r²SCAN+rVV10 run on bare CoSi2(111), ending in a Si-Co-Si trilayer, surface Si atom (bonded to 3 Co and Si, and to N of the adsorbate; 0.1 Å above the adsorbate-free surface's top heavy atom) beside intact adsorbed Al(NMe2)3, coverage 0.91 per nm² finished: smallest bonded Si–Co distance = 2.29 angstrom, distance from Si to its farthest bonded Co neighbor = 2.30 angstrom, bonded Si–Si distance = 2.58 angstrom, Si–N bond length to the adsorbate = 1.92 angstrom